First-principles data

r2SCAN molecular dynamics predicts that the recoil ejection of H from the surface of monolayer of MoS2, then modified (added H: 1.4 per nm²) (kick along the outward normal to the H atom, which has 1 H-S bond to the surface and is outermost, 1.40 nm² cell at 0 K, one trajectory after a recoil of 1.239 eV) has a hydrogen height increase Δh at 3.93 fs of 0.52 Å, a hydrogen height increase Δh at 10.21 fs of 1.01 Å, a hydrogen height increase Δh at 20.59 fs of 1.56 Å and a hydrogen height increase Δh at 31.17 fs of 2.01 Å.

r2SCAN molecular dynamics gives the recoil ejection of H from the surface of Si0.5Ge0.5(100) (2×1), H-capped on every dimer atom, with 19.6 nm⁻² of extra O added (single recoil event of 5.672 eV, H knocked outward at 0° to the surface normal, starting 0.63 Å below the highest atom, 1 H-O bond to the substrate, 1.22 nm² supercell at 0 K) a hydrogen height increase Δh at 1.78 fs of 0.53 Å, a hydrogen height increase Δh at 4.49 fs of 1.03 Å, a hydrogen height increase Δh at 9.72 fs of 1.55 Å and a hydrogen height increase Δh at 16.61 fs of 2.04 Å.